According to rVV10, a 2D sheet of ScSbSeTe₂ (C2/m) (layer count 2) has an electron affinity of 4.41 eV.
According to PBEsol, a neutral Zn vacancy (site 1 of 3) in La2Zn4InGa3 (P-4m2) (30-atom cell, from the pure elements) has a defect formation energy of 1.47 eV.
According to rMS-RPBEl, Sc₆CuTe₂ (P-62m) has an energy of formation of -0.65 eV/atom.
At the HSE06 level, SrMg₄(001) surface (I4/m) (10.6-Å-thick slab) shows a work function of 3.33 eV.